Calculated properties

Calculations on reacted HCl (split into Cl (on Ir) and H (on Ir)) on p(2×2)-O/Ir(111) (0.25 ML, fcc hollow) (adsorbed at a surface density of 0.98 × 10¹⁴ per cm²) with r²SCAN on r²SCAN+rVV10 geometries (remark: other products may be lower) yield a work function with the adsorbate of 6.05 eV.
With r²SCAN on r²SCAN+rVV10 geometries, we obtain for reacted NF3 (split into FN (on Ru) and 2 × F (on Ru)) on Ru(0001), with a quarter layer of O in hcp hollows (2×2) (coverage 0.99 per nm²) (remark: other products may be lower) a work function with the adsorbate of 6.06 eV.
Calculations on intact adsorbed Ru(EtCp)2 on Mo(110) (clean surface) (adsorbed at a surface density of 0.89 × 10¹⁴ per cm²) with r²SCAN on r²SCAN+rVV10 geometries (remark: partly dissociated, with a bond stretched by over 18%) yield a work function with the adsorbate of 3.21 eV.
With r²SCAN on r²SCAN+rVV10 geometries, we obtain for intact adsorbed OH on bare RuAl (110) substrate (adsorbed at a surface density of 1.00 × 10¹⁴ per cm²) a work function with the adsorbate of 4.36 eV.
Calculations on intact adsorbed SiH3(NMe2) on bare NiAl (110) substrate (adsorbed at a surface density of 1.08 × 10¹⁴ per cm²) with r²SCAN on r²SCAN+rVV10 geometries yield a work function with the adsorbate of 3.73 eV.
With r²SCAN on r²SCAN+rVV10 geometries, we obtain for intact adsorbed O3 on Rh(111) (clean surface) (adsorbed at a surface density of 1.01 × 10¹⁴ per cm²) (remark: at best metastable, as a reacted form is lower) a work function with the adsorbate of 5.60 eV.
Calculations on intact adsorbed trisilylamine on W(110) (clean surface) (adsorbed at a surface density of 0.88 × 10¹⁴ per cm²) with r²SCAN on r²SCAN+rVV10 geometries (remark: partly dissociated, with a bond stretched by over 18%; at best metastable, as a reacted form is lower) yield a work function with the adsorbate of 4.65 eV.
With r²SCAN on r²SCAN+rVV10 geometries, we obtain for intact adsorbed hexafluorobutadiene on Cu(111) (clean surface) (adsorbed at a surface density of 1.14 × 10¹⁴ per cm²) a work function with the adsorbate of 5.44 eV.
Calculations on intact adsorbed ZrCl4 on O-terminated TiN(111) (1 ML of O on the sites of the next N layer, with H on one third of the O atoms) (adsorbed at a surface density of 1.08 × 10¹⁴ per cm²) with r²SCAN on r²SCAN+rVV10 geometries (remark: an idealized termination) yield a work function with the adsorbate of 5.60 eV.
With r²SCAN on r²SCAN+rVV10 geometries, we obtain for intact adsorbed NH2 on Al(111) (clean surface) (adsorbed at a surface density of 0.91 × 10¹⁴ per cm²) a work function with the adsorbate of 3.69 eV.
Calculations on adsorbed atomic O on Co(0001) (clean surface) (adsorbed at a surface density of 1.19 × 10¹⁴ per cm²) with r²SCAN on r²SCAN+rVV10 geometries yield a work function with the adsorbate of 5.18 eV.
With r²SCAN on r²SCAN+rVV10 geometries, we obtain for intact adsorbed acetylacetone (enol) on clean C54 TiSi₂(001) surface (adsorbed at a surface density of 0.64 × 10¹⁴ per cm²) (remark: the thin slab distorts; the surface is metastable, as it has a lower form) a work function with the adsorbate of 3.37 eV.
Calculations on intact adsorbed acetone on bare CoSi2(111), ending in a Si-Co-Si trilayer (coverage 0.91 per nm²) with r²SCAN on r²SCAN+rVV10 geometries (remark: a bond of the surface opens) yield a work function with the adsorbate of 4.82 eV.